When a surface N atom (bonded to 2 H and Si, and to Ga of the adsorbate; 0.9 Å below the adsorbate-free surface's top heavy atom) beside intact adsorbed GaMe3 on a-Si3N4 surface at coverages of 4.3 nm⁻² for NH2 and 4.3 nm⁻² for NH (coverage 0.86 per nm²) is calculated with PBEsol ΔSCF on r2SCAN+rVV10 geometries (remark: its lab check passed, but had no case like this; one small patch, and a learned potential made the glass; the surface is metastable, as it has a lower form), the nitrogen 1s ionisation energy referred to the adsorbate-free surface's vacuum level after calibration against a single measured line is 402.98 eV and the N 1s binding energy shift relative to the substrate peak is 1.82 eV. We ran r2SCAN ΔSCF on r2SCAN+rVV10 geometries on an N atom (bonded to 2 C and Si; one of 2 alike) of gaseous bis(dimethylamino)dimethylsilane (SiMe2(NMe2)2) (isolated molecule) and found that its vacuum-referenced N 1s core-level binding energy calibrated against one experimental peak is 403.65 eV, its N 1s binding energy shift relative to N bonded to 3 H in gas-phase NH3 is -1.87 eV, its N 1s BE shift, initial-state part (reference: N bonded to 3 H in gas-phase NH3) is -0.19 eV and its screening term in ΔEB(N 1s) relative to N bound to 3 H in NH3(g) is -1.68 eV. When an N atom (in C6H18N3Ti; bonded to 2 C and Ti; one of 2 alike) of the adsorbed product of the step O-H* + Ti(NMe2)4 → O-Ti(NMe2)3* + HNMe2 on amorphous InGaZnO4 with a surface OH density of 6.9 nm⁻² (coverage 0.86 per nm²) is calculated with PBEsol ΔSCF on r2SCAN+rVV10 geometries (remark: its lab check passed, but had no case like this; one small patch, and a learned potential made the glass; the surface is metastable, as it has a lower form; the product may have lower forms), the nitrogen 1s ionisation energy referred to the adsorbate-free surface's vacuum level after calibration against a single measured line is 402.26 eV. When an N atom (bonded to 2 C and Mo; one of 2 alike) of gaseous bis(tert-butylimido)bis(dimethylamido)molybdenum (Mo(NtBu)2(NMe2)2) (isolated molecule) is calculated with r2SCAN ΔSCF on r2SCAN+rVV10 geometries (remark: its lab check passed, but lacked some of these elements), the vacuum-referenced N 1s core-level binding energy calibrated against one experimental peak is 403.06 eV, the N 1s binding energy shift relative to N bonded to 3 H in gas-phase NH3 is -2.46 eV, the N 1s BE shift, initial-state part (reference: N bonded to 3 H in gas-phase NH3) is 0.16 eV and the screening term in ΔEB(N 1s) relative to N bound to 3 H in NH3(g) is -2.62 eV. We ran PBEsol ΔSCF on r2SCAN+rVV10 geometries on an N atom (bonded to 2 C and Zr, and to Si of the surface; one of 2 alike) of intact adsorbed ZrCp(NMe2)3 on clean Si(100)-p(2×2) with buckled dimers (coverage 0.85 per nm²) (remark: its lab check passed, but had no case like this; partly dissociated, with a bond stretched by over 18%) and found that its nitrogen 1s ionisation energy referred to the adsorbate-free surface's vacuum level after calibration against a single measured line is 404.39 eV. When an N atom (in C11H24N3Zr, which has no bond to the surface; bonded to 2 C and Zr; one of 2 alike) of reacted ZrCp(NMe2)3 (turned into C11H24N3Zr (with H from the slab, with no bond to the surface)) on Ru(0001) fully covered with fcc-site H (coverage 0.99 per nm²) is calculated with r2SCAN ΔSCF on r2SCAN+rVV10 geometries (remark: its lab check passed, but had no case like this; other products may be lower; the hole is probably overscreened in this small cell; a charge-transfer final state, so the main line may lie higher), the binding energy of the N 1s photoemission line (zero at the Fermi level, calibrated using one measured line) is 399.26 eV. When an N atom (bonded to 2 C and Zr; accepting an H bond from O; one of 4 alike) of intact adsorbed Zr(NEtMe)4 on hydroxylated α-Al2O3(0001) surface with 15.3 bridging OH groups per nm² (coverage 0.73 per nm²) is calculated with PBEsol ΔSCF on r2SCAN+rVV10 geometries (remark: its lab check passed, but had no case like this), the nitrogen 1s ionisation energy referred to the adsorbate-free surface's vacuum level after calibration against a single measured line is 402.04 eV. When an N atom (in H6NSi2; bonded to 2 Si, and to Zr of the surface) of reacted trisilylamine (split into SiH3 (on O) and H6NSi2 (on Zr)) on pristine monoclinic ZrO2(-111) (coverage 0.75 per nm²) is calculated with r2SCAN ΔSCF on r2SCAN+rVV10 geometries (remark: its lab check passed, but had no case like this; other products may be lower), the nitrogen 1s ionisation energy referred to the adsorbate-free surface's vacuum level after calibration against a single measured line is 401.69 eV. When a surface N atom (bonded to 3 Al, and to Si of the adsorbate; 0.2 Å above the adsorbate-free surface's top heavy atom) beside reacted SiMe3(NMe2) (split into C4H12NSi (on Al and N) and CH3 (on Al)) on AlN(10-10) (clean surface) (coverage 1.08 per nm²) is calculated with HSE06 ΔSCF on r2SCAN+rVV10 geometries (remark: its lab check passed, but had no case like this; other products may be lower), the nitrogen 1s ionisation energy referred to the adsorbate-free surface's vacuum level after calibration against a single measured line is 402.11 eV and the N 1s binding energy shift relative to the substrate peak is 0.99 eV. When the mean line of the regular N atoms inside the amorphous Si3N4 in a stack of Si3N4 on Si(111) is calculated with PBEsol ΔSCF on HSE06 geometries (remark: one small model of the interface), the N 1s peak position in binding energy (zero at the Si VBM, one-point experimental calibration) is 397.74 eV. When an N atom (bonded to 2 H and C, and to Ru of the surface) of intact adsorbed tBuNH2 on bare RuAl(110) (coverage 1.00 per nm²) is calculated with RPBE ΔSCF on r2SCAN+rVV10 geometries (remark: its lab check passed, but had no case like this), the binding energy of the N 1s photoemission line (zero at the Fermi level, calibrated using one measured line) is 399.76 eV. When the mean line of the regular N atoms inside the GaN in a stack of Al0.25Ga0.75N coherently grown on (0001)-oriented GaN is calculated with HSE06 ΔSCF (remark: one small model of the interface; the alloy is an ordered stand-in), the N 1s binding energy relative to the GaN VBM, calibrated to one measured peak is 395.25 eV.